{"compound": "Nb2MoRu9", "space_group": "P4/mmm", "system": "at 4 GPa", "method": "DFT-PBE", "electronic DOS in a window of about ±0.4 eV centered on the Fermi energy [states/eV per atom]": 1.042}
{"compound": "BiVS4", "space_group": "P-6m2", "system": "magnetic ordering: ferromagnetic", "method": "MS2", "electronic DOS in a window of about ±0.4 eV centered on the Fermi energy [states/eV per atom]": 0.545, "spin polarization ratio near the Fermi energy [%]": 17.44, "maximum site-projected spin moment [μ_B]": 1.117}